Computed values

Crystal, Symmetry, Case, Functional, Remark, Result
zincblende CdS, "F-43m, cubic", +2% uniaxial strain along [001], Stillinger-Weber (force field), -, ΔE vs. the undeformed cell 2.722 meV/atom; uniaxial stress σ (positive in tension) 1.763 GPa
enargite-type Cu3PS4, -, -1% biaxial strain in the (010) plane, r²SCAN, -, ΔE vs. the undeformed cell 1.680 meV/atom; direction-averaged in-plane stress σ_ip (positive for tension) -1.584 GPa
wurtzite BN, -, +1% biaxial strain in the (11-20) plane, r²SCAN, -, ΔE vs. the undeformed cell 3.539 meV/atom; direction-averaged in-plane stress σ_ip (positive for tension) 10.15 GPa
AlPdTi, "P63/mmc, hexagonal", +1% biaxial strain in the (0001) plane, PET-OMAD-S (machine-learned potential), -, ΔE vs. the undeformed cell 2.832 meV/atom; direction-averaged in-plane stress σ_ip (positive for tension) 2.997 GPa
SnCaS2, "P4/mmm, tetragonal", +3% biaxial strain in the (001) plane, LDA, -, ΔE vs. the undeformed cell 19.38 meV/atom; direction-averaged in-plane stress σ_ip (positive for tension) 4.235 GPa
ZrRb2ClI3Br2, "Cm, monoclinic", +3% uniaxial strain along [001], LDA, -, ΔE vs. the undeformed cell 1.942 meV/atom; uniaxial stress σ (positive in tension) 0.593 GPa
MgTe, "F-43m, cubic", -3% biaxial strain in the (111) plane, PBEsol, -, ΔE vs. the undeformed cell 11.90 meV/atom; direction-averaged in-plane stress σ_ip (positive for tension) -1.942 GPa
4H-SiC, P63mc, "+2.4% uniaxial strain along [11-20], other dimensions held", MEAM (force field), -, ΔE vs. the undeformed cell 8.150 meV/atom; uniaxial stress σ (positive in tension) 10.36 GPa
Ag2MgGeSe4, "I-4, tetragonal", "+1.6% uniaxial strain along [100], other dimensions held", PBEsol, -, ΔE vs. the undeformed cell 1.326 meV/atom; uniaxial stress σ (positive in tension) 1.046 GPa
Sc2TeS, R3m, +1% biaxial strain in the (11-20) plane, PET-OMat-S (machine-learned potential), -, ΔE vs. the undeformed cell 2.328 meV/atom; direction-averaged in-plane stress σ_ip (positive for tension) 1.643 GPa
VTlCs2Se4, "I-42m, tetragonal", -1.5% uniaxial strain along [110], r²SCAN, -, ΔE vs. the undeformed cell 0.071 meV/atom; uniaxial stress σ (positive in tension) -0.043 GPa
Cd4MgSe5, "R3m, rhombohedral", "+2.4% biaxial strain in the (0001) plane, other dimensions held", PBEsol, -, ΔE vs. the undeformed cell 11.12 meV/atom; direction-averaged in-plane stress σ_ip (positive for tension) 2.549 GPa
Al3In2As3P2, "R3m, rhombohedral", -1% biaxial strain in the (0001) plane, PBEsol, -, ΔE vs. the undeformed cell 2.268 meV/atom; direction-averaged in-plane stress σ_ip (positive for tension) -1.544 GPa
ZnCd2C3N6, C2/m, +2% biaxial strain in the (010) plane, r²SCAN, -, ΔE vs. the undeformed cell 6.825 meV/atom; direction-averaged in-plane stress σ_ip (positive for tension) 4.392 GPa
Ag2Zn, I4/mmm, -1.2% biaxial strain in the (100) plane, r²SCAN, doubtful, ΔE vs. the undeformed cell 1.767 meV/atom
K2NiF4-type TiSr2O4, -, +3.6% shear strain between [110] and [001], PBEsol, -, ΔE vs. the undeformed cell 3.819 meV/atom; shearing stress (τ) 2.545 GPa
InPS3Se, "P1, triclinic", -3% uniaxial strain along [001], N12, -, ΔE vs. the undeformed cell 2.880 meV/atom; uniaxial stress σ (positive in tension) -1.056 GPa
Cu2Hf, "P6/mmm, hexagonal", "+2.25% biaxial strain in the (0001) plane, other dimensions held", SG4, doubtful, ΔE vs. the undeformed cell 15.43 meV/atom
GeSi3C3Sn, "Cm, monoclinic", -0.5% biaxial strain in the (010) plane, r²SCAN, -, ΔE vs. the undeformed cell 0.794 meV/atom; direction-averaged in-plane stress σ_ip (positive for tension) -1.758 GPa
SnPb4Te5, "R-3m, rhombohedral", "-3% biaxial strain in the (0001) plane, other dimensions held", r2SCAN+rVV10, -, ΔE vs. the undeformed cell 20.61 meV/atom; direction-averaged in-plane stress σ_ip (positive for tension) -3.478 GPa
zincite (ZnO), -, "+1.6% biaxial strain in the (11-20) plane, other dimensions held", Tersoff (force field), -, ΔE vs. the undeformed cell 6.102 meV/atom; direction-averaged in-plane stress σ_ip (positive for tension) 5.059 GPa
AlScYN3, "P3m1, trigonal", +2% uniaxial strain along [0001], PBEsol, -, ΔE vs. the undeformed cell 5.382 meV/atom; uniaxial stress σ (positive in tension) 7.860 GPa
Si7C, "P-4m2, tetragonal", +0.5% biaxial strain in the (001) plane, MS1, -, ΔE vs. the undeformed cell 0.530 meV/atom; direction-averaged in-plane stress σ_ip (positive for tension) 1.066 GPa
A-type Y2O3, -, +2.25% uniaxial strain along [1-100], PBEsol, -, ΔE vs. the undeformed cell 1.567 meV/atom; uniaxial stress σ (positive in tension) 1.579 GPa
NiPt, "R-3m, rhombohedral", +0.5% biaxial strain in the (11-20) plane, MEAM (force field), -, ΔE vs. the undeformed cell 0.688 meV/atom; direction-averaged in-plane stress σ_ip (positive for tension) 1.667 GPa
SiGe, P21, -1% uniaxial strain along [100], PBEsol, -, ΔE vs. the undeformed cell 1.023 meV/atom; uniaxial stress σ (positive in tension) -1.732 GPa
In4GaPAs4, Imm2, -0.8% uniaxial strain along [010], BEEF-vdW, -, ΔE vs. the undeformed cell 0.429 meV/atom; uniaxial stress σ (positive in tension) -0.583 GPa
L12 InAg3, -, +0.5% uniaxial strain along [111], PBEsol, "doubtful: the k-mesh, or the interpolation on it, may be too coarse", ΔE vs. the undeformed cell -0.010 meV/atom; uniaxial stress σ (positive in tension) 0.187 GPa
Sn2Co, "I4/mcm, tetragonal", "+2.4% uniaxial strain along [100], other dimensions held", PET-OMat-S (machine-learned potential), -, ΔE vs. the undeformed cell 5.876 meV/atom; uniaxial stress σ (positive in tension) 4.083 GPa
marcasite-type RuAs2, "Pnnm, orthorhombic", "+3% uniaxial strain along [001], other dimensions held", PET-OMat-S+D3(BJ) (machine-learned potential), -, ΔE vs. the undeformed cell 10.69 meV/atom; uniaxial stress σ (positive in tension) 6.563 GPa
AlAgS2, "P3m1, trigonal", -2.4% biaxial strain in the (11-20) plane, PET-OMAD-S+D3(BJ) (machine-learned potential), -, ΔE vs. the undeformed cell 11.85 meV/atom; direction-averaged in-plane stress σ_ip (positive for tension) -4.492 GPa
herzenbergite (SnS), -, -3.6% biaxial strain in the (010) plane, PBEsol, doubtful: it relaxed to a cell whose proportions differ from the given one's by over 8%, ΔE vs. the undeformed cell 14.79 meV/atom; direction-averaged in-plane stress σ_ip (positive for tension) -2.888 GPa